Calculated properties

When an In atom (neighbours O at 2.05, 2.08, 2.08 and 2.21 Å; nearest metal Ga at 3.08 Å; 2.44 Å from the defect) at an O vacancy (charge +1; the missing O was bonded to 2 In and 1 Ga; nearest metals Ga at 1.8 Å, In at 2.3 Å, In at 2.4 Å, Ga at 3.2 Å and In at 3.4 Å) in amorphous InGaZnO4 of low density (5.24 g/cm³) is calculated with HSE06 on r2SCAN geometries (remark: not checked against measurements; a learned potential made the glass; this method's Ga and In couplings were 30 to 70% too small in two measured radicals; the isotropic part lacks core polarization; this form is never the stable one in HSE06), the A$_{iso}$(¹¹⁵In) is 143 MHz, the smallest-magnitude principal value of the ¹¹⁵In hyperfine tensor is 135 MHz, the intermediate-magnitude principal value of the ¹¹⁵In hyperfine tensor is 136 MHz and the principal hyperfine parameter A$_{ii}$ of ¹¹⁵In (largest in magnitude) is 157 MHz. When the etch step (*N)2(*NH)Si(SH) + HF(g) + H2O(g) → (*N)2(*NH)SiF + H2O(g) + H2S(g) (HF replacing SH, with H2O as the proton's relay) on β-Si$_3$N$_4$(0001) surface with 6.0 NH$_2$ groups and 6.0 NH groups per nm² (1.50 nm² surface cell) is calculated with HSE06-D3(BJ)//r2SCAN+rVV10 with a ωB97M-V cluster correction (remark: r2SCAN+rVV10 missed its lab check on barriers; a barrierless path may exist; a higher saddle may lie on the way), the transition-state energy relative to the separated reactants is 0.71 eV and the ΔE‡_rev (adsorbed products → TS) is 2.20 eV. When the abstraction reaction TaI$_5$ + SiH$_3$ → TaI$_4$ + SiH$_3$I in the gas phase is calculated with ωB97X-D3(BJ), the bond length r(Ta–I) (reactant 1, reacting bond) is 2.61 Å, the Mayer's bond order for the reacting tantalum-iodine bond in the first-listed reactant is 1.26 and the Hirshfeld charge of Ta in the first reactant is 0.34 e. We ran r2SCAN+rVV10 on oxygen-deficient wurtzite ZnO (2.08% of O sites vacant, no charge compensation) (Zn$_{48}$O$_{47}$ supercell, zero stress, monodomain) and found that its clamped-ion contribution to the piezoelectric constant e33 is -0.69 C m⁻², its ionic contribution to the piezoelectric coefficient e33 is 1.96 C m⁻² and its clamped-ion elastic constant C33 is 312 GPa.